Calculated properties

## delafossite silver indium oxide (R-3m, rhombohedral), neutral fluorine interstitial, 28 atoms/cell
PBE results
M_tot per cell: 1 Bohr magnetons
maximum local spin moment: 0.118 Bohr magnetons

## half-Heusler ScPtSb, gold on the platinum site, sublattice concentration 1/8
LDA results
remark: doubtful
M_tot per cell: 0.000 Bohr magnetons
maximum local spin moment: 0.000 Bohr magnetons

## CuIn2O4 (Fd-3m, cubic), neutral indium self-interstitial, 28 atoms/cell
HSEsol results
M_tot per cell: 1.067 Bohr magnetons
maximum local spin moment: 0.509 Bohr magnetons

## GaAl4P5 (Cm, monoclinic), neutral phosphorus vacancy (site 3 of 5), 30 atoms/cell
r2SCAN results
remark: doubtful: the moment doesn't fit the electron count, so bands are partly filled on this k-mesh
M_tot per cell: 0.785 Bohr magnetons
maximum local spin moment: 0.093 Bohr magnetons

## InGa3Al2P6 (P3m1, trigonal), neutral phosphorus vacancy (site 4 of 6), 36 atoms/cell
PBEsol+D3 results
remark: doubtful
M_tot per cell: 0.246 Bohr magnetons
maximum local spin moment: 0.047 Bohr magnetons

## Li16TaNbP8O (R3, rhombohedral), neutral lithium vacancy (site 3 of 8), 27 atoms/cell
PBEsol results
remark: doubtful
M_tot per cell: 0.327 Bohr magnetons
maximum local spin moment: 0.020 Bohr magnetons

## InAlN2 (P3m1, trigonal), neutral aluminum vacancy, 36 atoms/cell
optB88-vdW results
remark: doubtful: the moment doesn't fit the electron count, so bands are partly filled on this k-mesh
M_tot per cell: 2.889 Bohr magnetons
maximum local spin moment: 0.436 Bohr magnetons

## Ga4PAs3 (Amm2, orthorhombic), neutral phosphorus self-interstitial, 32 atoms/cell
PBE results
remark: doubtful
M_tot per cell: 0.330 Bohr magnetons
maximum local spin moment: 0.046 Bohr magnetons

## Mo2Se3Te (P3m1, trigonal), indium on the molybdenum site (next to 6 Se), sublattice concentration 1/8
PBE+D3(BJ) results
remark: doubtful: the moment doesn't fit the electron count, so bands are partly filled on this k-mesh
M_tot per cell: 0.643 Bohr magnetons
maximum local spin moment: 0.124 Bohr magnetons

## SnSiC2 (P3m1, trigonal), neutral tin vacancy (site 3 of 3), 36 atoms/cell
PBE results
remark: doubtful: the moment doesn't fit the electron count, so bands are partly filled on this k-mesh
M_tot per cell: 2.16 Bohr magnetons
maximum local spin moment: 0.336 Bohr magnetons

## GaAl2N3 (P3m1, trigonal), magnesium on the aluminum site (site 1 of 4), dopant: Mg, 25%
PBE results
remark: doubtful: the moment doesn't fit the electron count, so bands are partly filled on this k-mesh
M_tot per cell: 0.889 Bohr magnetons
maximum local spin moment: 0.554 Bohr magnetons

## Sn2GeSiO8 (Cmm2, orthorhombic), neutral tin vacancy (site 1 of 2), 24 atoms/cell
PBE results
M_tot per cell: 3.969 Bohr magnetons
maximum local spin moment: 0.446 Bohr magnetons